{"formula": "rutile-type chromium(IV) oxide", "case": "started as rutile", "xc": "DFT (PBE)", "net magnetic moment μ [Bohr magnetons per atom]": 0.67, "experiment": "saturation moment per atom 0.667 μB (tetragonal, low temperature)"}
{"formula": "HfZr2TiO8", "sg": "P-4m2", "xc": "DFT (PBEsol)", "lattice parameter along the a axis [angstrom]": 3.528, "c [angstrom]": 10.29, "theoretical density [g/cc]": 6.961, "mean nearest-neighbor separation [angstrom]": 2.026, "shortest center-to-vertex distance in the Hf coordination polyhedron [angstrom]": 2.044, "longest Hf bond length in the first coordination shell [angstrom]": 2.044}